First-principles data

Formula & Space group & Case & Functional & Remark & Result \\
\hline
Si–O bond scission in SiF₃-OSiH₃, a molecular model of SiO₂, via acidic hydrolysis with H₃O⁺ in water & - & no further explicit waters, etchant at 1 mol/L, associative path & ωB97M-V/SMD//B3LYP-D4 & this method missed its lab check; the change with temperature is unreliable; with so few waters the barrier may be far off & Gibbs energy of activation at 80 °C taken as the largest increase from the reactants or any preceding minimum 117.0 kJ/mol; log10 of the per-bond transition state theory rate in s⁻¹ at 80 °C in 1 M etchant -4.4; Gibbs energy of activation at 160 °C taken as the largest increase from the reactants or any preceding minimum 127.1 kJ/mol; log10 of the per-bond transition state theory rate in s⁻¹ at 160 °C in 1 M etchant -2.4 \\
reaction Al(EtCp)I2* → Al(EtCp)I* + I* on Al-terminated Ni2Al3(10-11) & - & - & rev-vdW-DF2 & this method missed its lab check; an adsorbate's ring lies on the surface, and has nearly left its metal & activation barrier relative to the adsorbed reactant 0.03 eV \\
bare CoSi2(111), ending in a Si-Co-Si trilayer & - & ordered monolayer of the amine C8H19N (R-NH2 → RNH2*, R = octyl) & rev-vdW-DF2 & not checked against measurements; a small difference, which magnifies errors; at one density or more, not every molecule is bonded to the surface & reaction energy ΔEr per molecule inserted into the monolayer (from 3.28 to 4.10 molecules/nm², negative if downhill) -1.0 eV; reaction energy ΔEr per molecule inserted into the monolayer (from 4.10 to 5.47 molecules/nm², negative if downhill) 0.4 eV \\
Ge/Ce co-substituted Pca2₁ Hf₀.₅Zr₀.₅O₂ (Ge on 6.25% of cation sites, Ce on 6.25% of cation sites) & - & stress-free, one quasi-random Hf14Zr14Ge2Ce2O64 cell & HSE06 & not checked against measurements & mean electronic dielectric constant 4.57 \\
slab of hexagonal wurtzite Zn₀.₆₇Mg₀.₃₃O(0001) in contact on both sides with the Mo-terminated surface of short-circuited MoN(0001) electrodes & - & 8 cation planes thick, ordered alloy with zigzag chains of the rarer cation, NiAs-type MoN strained to fit the film, single domain & PBEsol with a finer k-mesh on r2SCAN+rVV10 geometries & the same calculation in r2SCAN+rVV10 missed its lab check; an interface reacted; carriers spilled into the film in r2SCAN+rVV10, so barriers and fields reflect a pinned band edge, not the interface; includes any change in the interface's bonding & ΔΦB for electrons (P away from electrode − P toward electrode) 0.43 eV \\
rocksalt-structured ZnO with 8.33% of its cation sites taken by Li and 8.33% by Al & - & stress-free, one quasi-random Zn40Li4Al4O48 cell & LDA & not checked against measurements & unit-cell edge length a 4.180 angstrom \\
c-BN & - & Br replacing N & DD-RSH-CAM & a charge may not be stable & trap level Et − Ev (-/0) 6.17 eV; trap depth Ec − Et (-/0) 0.37 eV; trap level Et − Ev (2-/-) 6.24 eV; trap depth Ec − Et (2-/-) 0.30 eV \\
an As dangling bond (backed by two Ga) near the interface of Al2O3 on As-terminated GaAs(001) & - & 0.7 Å into the GaAs from interface 1, the upper As-terminated (001) face of GaAs against Al2O3, total charge 0, reaction: among the atoms of As-H + HF, a step that breaks As-H and F-H and forms As-As and H-H & HISS & one path at one site in one model; the start was held apart, and is no minimum; not checked against measurements & relative energy of the initial configuration (zero: neutral passivated defect alone + gaseous HF) -0.12 eV \\
(101̄4) surface of MnCl₂ & - & reaction Mn* + THF(g) → Mn(THF)* at a top Mn atom (originally bonded to 5 Cl), 1.58 nm² cell & RPBE//r2SCAN+rVV10 & not checked against measurements & energy of reaction for ligand uptake -0.32 eV \\
monoclinic HfO₂ & - & Lu replacing Hf adjacent to Lu replacing Hf, net spin 1 μB at charge -1 and 0 μB at charge -2, in a metastable form at charge -1 & DD-r2SCAN & one charge is never the lowest (negative U); the pair isn't bound at some charges; such values missed their lab check & ħω_eff, charge state q = -1, along the -1/-2 configuration coordinate 25 meV; E_rel (q = -2, from the q = -1 geometry) 1.38 eV; electron–phonon coupling strength (Huang–Rhys factor) in charge state -2, from the geometry of charge state -1 43; ħω_eff, charge state q = -2, along the -1/-2 configuration coordinate 28 meV; free-to-bound emission linewidth at 0 K (electron capture in charge state -1) 0.54 eV \\
silylation channel of the gas-phase InF₃ + SiHCl₃ reaction leading to In(SiCl₃)F₂ + HF & - & - & ωB97X-D3(BJ) & - & In–F interatomic distance for the bond that reacts in the first reactant 1.92 angstrom; In-F Mayer BO (reacting bond, reactant 1) 0.91; first reactant's Hirshfeld charge on indium 0.99 e; H–Si interatomic distance for the bond undergoing reaction in the second reactant 1.47 angstrom; BO_Mayer(H–Si) of the reacting bond in reactant 2 0.94 \\
NiSi & Pnma & V_Ni–I complex, I next to 5 Ni and 4 Si, one Si atom moved from its own site to a site of Ni, including the vacancy's formation, I taken from HI with release of H2, removed Ni referred to the pure element & r2SCAN & not checked against measurements & heat of solution without zero-point correction 6.84 eV; ZPE-corrected solution energy 6.86 eV \\
Gd- and F-doped o-HfO₂ (Pca2₁), Gd on 12.5% of cation sites and F on 6.25% of anion sites & - & stress-free, one quasi-random Hf28Gd4O60F4 cell, uniform polarization reversal through the tetragonal structure & PBEsol & not checked against measurements & polarization switching barrier 78.0 meV per formula unit; end-point energy difference of the switching path (final minus initial) at fixed dopant arrangement 29.2 meV per formula unit; Ps along c (ΔP/2) 48.0 μC cm⁻² \\
amorphous Ga₂O₃ & - & O atom (neighbours Ga at 1.81 Å (which has 4 O), Ga at 1.82 Å (5 O), Ga at 2.09 Å (6 O)), defect-free, quenched sample 8, 1 eV broadening, energy scale calibrated to ZnO's measured peak & r2SCAN with half a core hole & such values missed their lab check; a learned potential made the glass & X-ray absorption onset E_onset at the O K edge (0.25 Mb criterion) 532.56 eV; centroid energy of the O K-edge absorption spectrum between 528 and 548 eV 539.56 eV; 1st peak energy in O K-XANES (of 3 peaks) 535.0 eV; O K-edge absorption peak energy (2nd of 3 peaks) 538.9 eV; O K-edge XAS peak energy E_peak (3rd of 3) 543.4 eV \\
rhombohedral Bi2Te3 & R-3m & interstitial Si & G₀W₀@r2SCAN + r2SCAN+rVV10 relaxation energies & a lower state may be missing; spin-orbit coupling matters here, and is left out; not converged with the cell's size; not checked against measurements & trap level Et − Ev (2+/4+) 0.26 eV \\
MFM capacitor of tetragonal (P4mm) PbTiO₃ (001) with its VN(001) top and bottom electrodes shorted & - & 16 cation planes thick, ending in TiO2 below and PbO above, rock-salt VN strained to fit the film, abrupt single-domain model & r2SCAN+rVV10 & not checked against measurements & minimum in-plane principal strain applied to the electrode to match the film (positive for tension) -5.3 %; highest eigenvalue of the in-plane strain tensor of the electrode matched to the film (tension positive) -5.3 % \\
P42/nmc-phase Hf₀.₇₅Zr₀.₂₅O₂ whose cation sites are 6.25% Ca and whose O sites are 3.12% vacant, the vacancies compensating the dopant & - & stress-free, one quasi-random Hf23Zr7Ca2O62 cell & PBEsol & the same calculation in r2SCAN+rVV10 missed its lab check; the tetragonal cell is distorted, and is tetragonal only on average; linear only in small fields & direction-averaged clamped-strain static permittivity 32.6; smallest principal component of the clamped static dielectric tensor 27.0; intermediate principal static dielectric constant at constant strain 30.9; largest eigenvalue of the static dielectric tensor at fixed strain 39.8 \\
protonolysis reaction ReF₆(g) + CH₃OH(g) → Re(CH₃O)F₅(g) + HF(g) & - & - & transition-state theory with Eckart tunneling on PBE0-D3(BJ)//ωB97X-D3(BJ) & the same calculation in ωB97M-V missed its lab check on rates; strong spin-orbit coupling is left out & log10 k at 100 °C (high-pressure limit, k in cm³ molecule⁻¹ s⁻¹) -19.7; log10 k at 200 °C (high-pressure limit, k in cm³ molecule⁻¹ s⁻¹) -18.6; log10 k at 300 °C (high-pressure limit, k in cm³ molecule⁻¹ s⁻¹) -17.9; log10 k at 400 °C (high-pressure limit, k in cm³ molecule⁻¹ s⁻¹) -17.3 \\
HfO₂ on In₂O₃ (both amorphous) & - & O atom (bonded to 4 In at 2.08 to 2.21 Å; 2.0 Å from the defect's centre; 3.8 Å into the amorphous In2O3 from the interface) at an O vacancy (charge +2; 2.6 Å into the amorphous In2O3 from the interface) in a stack & r2SCAN ΔSCF on HSE06 geometries & atoms' shifts narrowly missed their lab check; one small model of the interface; includes a wider rearrangement of the stack & ΔBE(O 1s) vs. the interior mean of defect-free amorphous In₂O₃ 0.42 eV \\
CuAu-I ordered In₀.₅Ga₀.₅As & P4̄m2 & As-on-Ga antisite, net spin 1 μB at charge +1 and 0 μB at charge 0 & DD-r2SCAN & such values missed their lab check & luminescence band width at 0 K for capture of a hole by the defect with charge 0 0.11 eV \\
reaction Ir(Me-amd)(CO)2* → Ir(CO)2* + Me-amd* on Ir(111) precovered with 11.2 Al per nm² & - & 1.61 nm² cell, Me-amd: N,N'-dimethylacetamidinate & RPBE//rev-vdW-DF2 & the surface itself rearranges; the search may have missed a lower arrangement of the layer; it binds differently on the clean surface & ΔΔE_TS (covered − clean, each vs. gas phase) -1.33 eV \\
reaction HfH(cyclo[CCHCHCHCH])CpCl* → Hf(cyclo[CCHCHCHCH])CpCl* + H* on Hf/N-terminated HfN(100) & - & - & optB88-vdW//rev-vdW-DF2 & the same calculation in rev-vdW-DF2 missed its lab check & activation barrier relative to the adsorbed reactant 0.77 eV \\
clean GaAs(111)A-2×2 & - & reaction GaCl3(g) → GaCl2* + Cl* (dissociative adsorption; GaCl2 goes to the As atom and Cl to the Ga atom) at two bonded surface atoms (bare Ga and bare As), 1.66 nm² cell & RPBE//r2SCAN+rVV10 & r2SCAN+rVV10 missed its lab check on barriers; other bonds change too & Ea,rev 0.77 eV \\
the aqueous cleavage of the Si-N bond of SiF2-NH in the ring SiF2NH(SiH2NH)3 (a cluster model of silicon nitride) by water (helped by H3PO4) & - & 3 further explicit waters, etchant at 1 mol/L, associative path & LC-ωPBE-D3(BJ)/SMD//B3LYP-D4 & this method missed its lab check & G_rel of the 3rd intermediate (adduct, T = 25 °C, zero at isolated reactants) -2.1 kJ/mol; free energy of the H-transfer transition state TS4 relative to the isolated reactants at 25 °C 15.9 kJ/mol; ΔG of adduct intermediate IM4 with respect to the separate reactants at 25 °C -25.5 kJ/mol; free energy of intermediate 5 (adduct) at 25 °C with respect to the separated reactants -47.5 kJ/mol; Gibbs free energy change ΔG from the free reactants to the 6th intermediate (adduct) at 25 °C 3.3 kJ/mol; TS7 Gibbs energy relative to the reactant asymptote, Si-O bond rupture, 25 °C 31.5 kJ/mol \\
reactant complex of the gas-phase oxidative addition Ir(EtCp) + HBr → IrH(EtCp)Br & - & triplet & PBE0-D3(BJ)//ωB97X-D3(BJ) & not checked against measurements; strong spin-orbit coupling is left out & H − H(separated reactants) at 298 K -101.3 kJ/mol \\
O-vacancy defect in an a-In-La-O film composition of In:La = 5:1 (atomic) & - & mean over sites, Fermi level at the conduction band minimum, against ½O2 & r2SCAN & a learned potential made the glass; not checked against measurements & charged-state formation energy (q = +2) 2.80 eV \\
atomic Si on the stepped Mo(321) surface & - & 1.8 Si atoms/nm², most stable site & rev-vdW-DF2 & - & maximum host-atom displacement Δr_max 0.13 angstrom; E_strain(host) 0.19 eV \\
amorphous In-Zn oxide (In:Zn = 5:1) & - & O atom (bonded to 3 In and 1 Zn; 3.41 Å from the defect) at an O vacancy holding two H (charge 0; as two H on metals; the missing O was bonded to 3 In; nearest metals In at 2.0 Å, In at 2.1 Å, In at 2.2 Å, In at 3.3 Å and Zn at 3.3 Å) & LAK on r2SCAN geometries & such values missed their lab check; a learned potential made the glass & ¹⁷O quadrupolar coupling constant C_Q 1.99 MHz \\
S out-diffusion at Si-terminated TaSi₂(101̄2) & - & 1.0 S atoms/nm², from its most stable site 2.15 to 4.3 Å deep to that up to 2.15 Å deep & rev-vdW-DF2 & not checked against measurements; a host atom moved far off its site; metastable, as a structure with a displaced host atom lies over 1 eV lower; the saddle leads to a state with a displaced host atom; not the effective barrier, as the route passes a lower minimum that would trap the atom & saddle-point energy relative to the initial site, ZPE not included 0.08 eV \\
α-quartz SiO2(0001) with 9.7 geminal silanols per nm² & - & band of the umbrella of CH3 bonded to Si (3 modes per cell) at the reacting site after the step O-H* + SiMe3(NMe2) → O-SiMe3* + HNMe2, 1.4 nm² cell & r2SCAN+rVV10 & such values missed their lab check in r2SCAN+rVV10; the product may have lower forms & lowest harmonic frequency in the band 1265 1/cm; highest harmonic normal-mode frequency within the band 1274 1/cm; harmonic frequency ω seen with the IR field perpendicular to the surface plane 1273 1/cm; harmonic vibrational wavenumber for polarisation in the surface plane 1266 1/cm \\
hydroxylated bixbyite In₂O₃(111) surface with a bridging OH density of 3.4 nm⁻² & - & reaction O-H* + SiH3(NiPr2) → O-SiH3* + HNiPr2 (first ligand exchange), 1.78 nm² cell & r2SCAN+rVV10 & - & bond distance of the new Si-O bond in the product state 1.65 angstrom \\
amorphous GaZnO_x (Ga/Zn = 2/1) & - & O atom (bonded to 1 Ga and 2 Zn; 2.10 Å from the defect) at interstitial H (charge -1; as a hydroxyl; nearest metals Zn at 2.3 Å, Ga at 2.5 Å, Ga at 3.1 Å, Zn at 3.4 Å and Ga at 3.4 Å) & r2SCAN & not checked against measurements; a learned potential made the glass; metals trap two of the electrons; without the cell's charged background, about 0.2 eV higher per unit of positive charge; with the core hole its sign may differ & O 1s BE shift (initial state only) vs. mean O BE of the defect-free film -0.69 eV; initial-state O 1s core-level binding energy shift relative to the same atom in the defect-free structure -0.45 eV \\